First-principles data

Crystal & Symmetry & expt. & Functional & Enthalpy of formation [eV/atom] \\
\hline
AgIO3 & R3c & AgIO3 (Pca21): formation enthalpy = -171.1 kJ/mol (298 K) & r²SCAN+rVV10 & -0.32 \\
LaRh$_{3}$GaGe & P$\bar{6}$m2 & - & DFT (r2SCAN) & -0.90 \\
Na2AgI4 & P63/mmc & - & DFT (r2SCAN) & -0.85 \\
ScCoSi$_{2}$ & R$\bar{3}$m & - & DFT (r2SCAN) & -0.65 \\
Lu$_{3}$RhAg$_{2}$Sn$_{3}$ & P$\bar{6}$2m & - & DFT (r2SCAN) & -0.64 \\
HfAuAl & P3m1 & - & DFT (r2SCAN) & -0.57 \\
Mn(TeO3)2 & P21/c & - & DFT-PBE & -1.23 \\
Al$_{2}$TaO$_{5}$F & C2/m & - & r²SCAN+D4 & -3.30 \\
BiBO$_{3}$ & R$\bar{3}$c & - & DFT (r2SCAN) & -1.97 \\
Mg$_{2}$SiSe$_{4}$ & Pna2$_{1}$ & - & DFT (r2SCAN) & -1.02 \\
CsLi3Hg2S4 & Cmme & - & r²SCAN+rVV10 & -0.95 \\
Ca$_{2}$NiFeO$_{4}$ & I4/mmm & - & DFT (r2SCAN) & -2.23 \\